Al₂Ca₃Sb₄ (space group No. 58)
functional: r2SCAN+rVV10
Al–Sb nearest-neighbor distance: 2.65 Å
Ca–Sb nearest-neighbor distance: 3.07 Å

GeNi₂Yb (space group No. 194)
functional: r2SCAN
imaginary part of the interband dielectric function at 0.5 eV: 107
imaginary part of the interband dielectric function at 0.75 eV: 44
imaginary part of the interband dielectric function at 1 eV: 17
imaginary part of the interband dielectric function at 1.25 eV: 17
imaginary part of the interband dielectric function at 1.5 eV: 14
imaginary part of the interband dielectric function at 2 eV: 8.8

MgNiPtSc (space group No. 216)
functional: r2SCAN
imaginary part of the interband dielectric function at 0.5 eV: 93
imaginary part of the interband dielectric function at 0.75 eV: 24
imaginary part of the interband dielectric function at 1 eV: 16
imaginary part of the interband dielectric function at 1.25 eV: 9.3
imaginary part of the interband dielectric function at 1.5 eV: 7.2
imaginary part of the interband dielectric function at 2 eV: 8.1

Cu2Cr3TiS8 (space group R-3m)
functional: r2SCAN
Cu atomic magnetic moment μ(Cu): -0.12 μ_B
Cr atomic magnetic moment μ(Cr): 2.70 μ_B
Ti atomic magnetic moment μ(Ti): 0.06 μ_B